Formula & Symmetry & System & Theory & Remark & Energy above the non-magnetic state per 24-atom cell [eV] \\
\hline
WC & P6̄m2 & self-supporting film (orientation (112̄0), thickness 1.75 nm), 12 atomic layers, in a competing spin state with moments of up to 0.09 μB that sum to 0.16 μB & RPBE on rescaled r²SCAN geometries & functionals differ widely on its moments & 0.00 \\